Computed values

Crystal	Symmetry	Case	lab value	Method	Remark	Result
tetragonal rutile O2Sn	-	(100) in-plane biaxial strain of +1.5%, no out-of-plane cell relaxation	unstrained O2Sn (P42/mnm): band gap = 3.54 eV	GW (G0W0 from PBEsol)	-	theoretical minimum direct band gap 2.057 eV
Al2BGaP4	Pm	-	-	DD-r2SCANH	-	theoretical band gap 1.85 eV
Ga2MnV	F-43m	-	-	DFT-HSE06	doubtful: a missing or small moment may come from starting with too little spin, or none	formation energy per atom 0.44 eV/atom
AlGaO4S2Y2	I4mm	-	-	DFT-HSE06	-	formation energy per atom -2.71 eV/atom
BrCl4IRb2Se	I4mm	-	-	MACE-MPA-0 (machine-learned potential)	-	atomic volume 34.9 A^3/atom
ZnTe	P6422	+2.25% shear strain between [0001] and [1-100]	-	DFT-HSE06	-	lowest ω_opt(Γ) (< 0 if imaginary) 50.82 1/cm
AgGe2PdY	I-4m2	-	-	MACE-MPA-0 (machine-learned potential)	-	formation energy per atom -0.58 eV/atom
HfZn3	Pm-3m	-	-	DFT-r2SCAN	-	atomic volume 16.0 A^3/atom
Ga5N2Sb3	R3m	-	-	HISS	-	theoretical band gap 0.00 eV
Al3La2Zn	R-3m	constrained to the Sc2ZnAl3 lattice	-	HISS	-	theoretical band gap 0.00 eV
AgLaMg2	F-43m	-	-	SevenNet-l3i5 (machine-learned potential)	-	G_VRH 13.70 GPa; Young's modulus (Voigt–Reuss–Hill average) 37.22 GPa; elastic constant C11 58.06 GPa; elastic constant C12 36.79 GPa; elastic constant C44 16.22 GPa; Poisson's ratio (Hill) 0.359
PSr	Immm	constrained to the SrAs lattice	-	DFT-HSE06	-	theoretical minimum direct band gap 1.209 eV
KLiSe4TaTl	I222	-	-	DFT-HSE06	-	atomic volume 28.6 A^3/atom
β-O2Se	Pmc21	(001) in-plane biaxial strain of +1.6%, no out-of-plane cell relaxation	-	HSE06+D3(BJ)	-	theoretical band gap 5.15 eV
LaAu2AgZn2	P-3m1	-	-	DFT-PBEsol	without LO-TO splitting	maximum zone-center phonon frequency (no LO-TO splitting) 172 1/cm
Pb3SnO6	R-3	at 6 GPa	-	DFT-PBEsol	without LO-TO splitting	maximum zone-center phonon frequency (no LO-TO splitting) 692 1/cm
Ca2LaSc	P4mm	-	-	DFT-r2SCAN	doubtful	average Fermi velocity 1.633 10⁵ m/s
OS8W3	Cmmm	at 6 gigapascals	-	MACE-MPA-0 (machine-learned potential)	-	lowest ω_opt(Γ) (< 0 if imaginary) -415.9 1/cm
Al3Cu	C2/m	-	-	DFT-PBEsol	-	atomic volume 14.7 A^3/atom
CdSe3TeZn3	R3m	-	-	vdW-DF2	-	incompressibility 41 GPa
Au3Ag2In	P-6m2	-	-	DFT (LDA)	-	N(E) within ~0.2 eV of E_F 0.281 states/eV per atom
Sc2PBi	P63/mmc	at 1 GPa	-	DFT-PBEsol	-	N(E) within ~0.2 eV of E_F 0.655 states/eV per atom
OPdRb2Se	Imm2	-	-	DFT-PBEsol	-	theoretical minimum direct band gap 1.449 eV
CsKBe2Br6	Cm	-	-	DFT-r2SCAN	-	atomic volume 32.4 A^3/atom
Ga5Sb3Se3	Pmm2	-	-	PBE0	-	atomic volume 28.2 A^3/atom
Cu3Hg2In3Te8	P-4	-	-	DFT-PBEsol	-	G_VRH 18.26 GPa; Young's modulus (Voigt–Reuss–Hill average) 48.65 GPa; elastic constant C11 63.17 GPa; elastic constant C12 41.07 GPa; elastic constant C13 40.70 GPa; elastic constant C33 63.77 GPa
CoNi5	P-62m	-	-	DFT (LDA)	-	N(E) within ~0.2 eV of E_F 1.557 states/eV per atom; spin polarization around the Fermi energy -79.20 %; largest local magnetic moment (spin contribution) 1.708 Bohr magnetons
ZnCN2	I-4m2	-	-	r2SCAN-L	-	average electron effective mass 0.66 m_0
Ga3AlAs4	P3m1	-	Ga0.75Al0.25As (alloy, F-43m): band gap = 1.81 eV (film, 300 K, direct, reflectivity)	AM05+SOC	-	theoretical minimum direct band gap 0.546 eV
Ti4Zn	I4/mmm	(100) in-plane biaxial strain of +2.4%, no out-of-plane cell relaxation	-	DFT-PBEsol	-	theoretical band gap 0.00 eV
ZnAl4Sb4S	R3m	+3.38% shear strain between [0001] and [1-100]	-	DFT-HSE06	without LO-TO splitting	maximum zone-center phonon frequency (no LO-TO splitting) 440 1/cm
MgAl2HfN4	P2/m	-	-	DFT-r2SCAN	-	average electron effective mass 0.37 m_0